Simulation summary

We ran MACE-MPA-0 (machine-learned potential) on Hf3WSc3N8 (R-3m) and found that its V/N is 12 Å^3/atom.
When Al7Ti8Ge (Fmmm) (intermediate pair configuration) is calculated with DFT (LDA), the N(E) within ~0.4 eV of E_F is 0.835 states/eV per atom.
When Zn2LaSrSi2 (P-3m1) is calculated with DFT-HSE06, the calculated bandgap is 0.0 eV.
We ran vdW-DF2 on neutral antisite Pd on the Y sublattice in Al5PdY3 (P31m) (27-atom host supercell, chemical potentials taken from the elemental phases) (remark: doubtful: it includes the strain energy of another functional's geometry) and found that its formation energy is 1.0 eV.
We ran DFT (LDA) on Bi2Sb2Te3(11-20) surface (R-3m) (slab thickness = 6.6 Å) (remark: doubtful: it includes the strain energy of another functional's geometry) and found that its surface energy γ is 0.5 J/m^2.
We ran DFT-r2SCAN on Au5Y3 (P-62m) and found that its calculated bandgap is 0.0 eV.
We ran DFT (LDA) on a Sn dopant on a Te site in 1T-niobium(IV) telluride (P-3m1) (dopant: Sn, 5.56%) (remark: doubtful: the cells may differ in a second way, such as a distortion that only some of them made, so their differences needn't come from the stated change) and found that its N(E) within ~0.4 eV of E_F is 0.521 states/eV per atom.
When a (100)-cut slab of In3Au (approximately 10 Å thick, with Ag on the outermost In sites) is calculated with DFT-r2SCAN (remark: doubtful: the cells may differ in a second way, such as a distortion that only some of them made, so their differences needn't come from the stated change), the workfunction is 4.3 eV.